First-principles data

Formula & Space group & System & Theory & Remark & Result \\
\hline
iridium & Fm3̄m & freestanding 1.78 nm (111) film, 8 atomic planes, ordered array of 7.8 N adatoms per nm² on the upper surface & r2SCAN meta-GGA & not checked against measurements; the adsorbed layer is unstable against desorbing as molecules & E_ads per N atom (vs. ½ N₂, negative = exothermic, ZPE excluded) 0.25 eV \\
diamond cubic silicon & - & Br_Si defect, +1 charge state, 1 × 10²⁰ defects per cm³, excluding phonon scattering by free carriers & PBEsol (partly with r²SCAN force constants) + T-matrix and Boltzmann transport & the same calculation in r2SCAN missed its lab check on dopants that give free carriers; rough, as its electronic state depends on the k-points & average phonon-defect scattering rate at 1 THz due to the mass difference only 0.12 ns⁻¹; average phonon-defect scattering rate at 1.5 THz due to the mass difference only 0.80 ns⁻¹; average phonon-defect scattering rate at 2 THz due to the mass difference only 4.0 ns⁻¹; average phonon-defect scattering rate at 3 THz due to the mass difference only 110 ns⁻¹; average phonon-defect scattering rate at 4 THz due to the mass difference only 53 ns⁻¹; average phonon-defect scattering rate at 6 THz due to the mass difference only 37 ns⁻¹ \\
slab model of the tetragonal ZrO₂ (110) surface (P42/nmc, free-standing, 2 cation layers) & - & indices based on a 3.6 × 3.6 × 5.2 Å unit cell, bare surfaces, symmetry preserved & one-shot HSE06 on r²SCAN+rVV10 orbitals and geometries & not checked against measurements; keeps its phase only while its symmetry is held; the k-mesh can miss a band edge & ionisation energy I (mean of top and bottom faces) 6.79 eV; χ (mean of both faces) 3.25 eV; calculated E_g (counting any surface states) 3.54 eV \\
OH-terminated amorphous Ta₂O₅ (4.7 OH nm⁻²) & - & bis(cyclopentadienyl)dimethylhafnium adsorbed, 1.27 nm² supercell & transition-state theory on ωB97M-V//r²SCAN+rVV10 & not checked against measurements; one patch of a glass that a learned potential made; the slab has a lower form & activation energy for molecular desorption from the Arrhenius equation at 250 °C 1.34 eV; log10[k_des,mol (s⁻¹)] at 150 °C 2.7; log10[k_des,mol (s⁻¹)] at 250 °C 5.8; log10[k_des,mol (s⁻¹)] at 350 °C 7.8; log10[k_des,mol (s⁻¹)] at 450 °C 9.3 \\
complexation reaction [Bi(H₂O)₈]³⁺ + C₄H₄O₆²⁻ = [Bi(C₄H₄O₆)(H₂O)₅]⁺ + 3 H₂O in water & - & ligand, in any protonation state: L-tartrate & ωB97M-V/C-PCM//B3LYP-D4 with no outer waters & the same calculation in ωB97M-V/SMD missed its lab check & lg K for complex formation at 25 °C 28.9 \\
the gas-phase reaction H2O2 → 2 OH & - & - & CCSD(T)//PBE0-D3(BJ) & not checked against measurements & reaction enthalpy at 298 K 201.4 kJ mol⁻¹ \\
one Ta atom on free-standing monolayer 1H-MoS2 with O in place of one S of the upper face & - & where it lands from below & r²SCAN+rVV10 & - & Ta Bader charge 1.35 e; local magnetic moment on the Ta atom from Hirshfeld partitioning 0.17 μB; total magnetization 1 μB; minimum Ta–S distance 2.23 angstrom; minimum Ta–Mo distance 2.55 angstrom \\
amorphous Si3N4 with 4.3 NH2 and 4.3 NH per nm² & - & tetrakis(dimethylamido)hafnium adsorbed on a full inhibitor layer of 2,2,6,6-tetramethyl-3,5-heptanedione (enol) (bound by Hthd + NH2* → C11H19O2* + NH3; 1.7 per nm²), less one molecule per cell,, 1.16 nm² cell & transition-state theory on ωB97M-V//r²SCAN+rVV10 & not checked against measurements; one patch of a glass that a learned potential made; the reference layer relaxed to a lower form; the slab has a lower form; with estimated vibrations & activation energy for molecular desorption from the Arrhenius equation at 250 °C 1.06 eV; log10[k_des,mol (s⁻¹)] at 150 °C 6.4; log10[k_des,mol (s⁻¹)] at 250 °C 8.9; log10[k_des,mol (s⁻¹)] at 350 °C 10.5 \\
amorphous In-Ga-Zn oxide (In:Ga:Zn = 3:1:2) & - & O atom (neighbours Ga at 1.88 Å (which has 4 O), Zn at 1.96 Å (4 O), In at 2.22 Å (6 O), In at 2.33 Å (5 O); 4.13 Å from the defect) at an O vacancy holding one H (charge 0; as H on metal; the missing O was bonded to 2 In, 1 Ga and 1 Zn; nearest metals Zn at 1.9 Å, Ga at 2.0 Å, In at 2.1 Å, In at 2.2 Å and Ga at 3.7 Å) & r2SCAN meta-GGA & not checked against measurements; a learned potential made the glass; it may ionize in a larger cell; this form is never the stable one in HSE06 & ¹⁷O isotropic hyperfine coupling constant -54.6 MHz; smallest-magnitude principal value of the ¹⁷O hyperfine tensor -48.2 MHz; ¹⁷O hyperfine coupling A_yy (intermediate-magnitude principal value) -48.3 MHz; largest-magnitude principal value of the ¹⁷O hyperfine tensor -67.3 MHz \\
Li/Hf co-substituted wurtzite AlN with cation-site fractions of 8.33% Li and 16.7% Hf & - & zero pressure, one Al₃₆Hf₈Li₄N₄₈ SQS, single-domain state & DFT-LDA & not checked against measurements & e33 2.62 C/m2; e31 -0.68 C/m2; e15 -0.41 C/m2; effective piezoelectric stress coefficient e31,f of a clamped film -2.20 C/m2 \\
gaseous In(NMe2)3⁺ & - & doublet, cation of: tris(dimethylamido)indium & ωB97X-D3(BJ) & - & zero-point vibrational energy 6.674 eV \\
molybdenum & Im3̄m & substitutional-interstitial Ti-O pair (Ti on the Mo site), supercell, N_sites = 108 & r2SCAN meta-GGA & not checked against measurements; only an order of magnitude, with no vibrational entropy & log10 of the equilibrium association constant K = [XY]/([X][Y]) in dilute solution at 100 °C (pair and free-solute concentrations per host atom) 11.8; log10 of the equilibrium association constant K = [XY]/([X][Y]) in dilute solution at 400 °C (pair and free-solute concentrations per host atom) 6.7 \\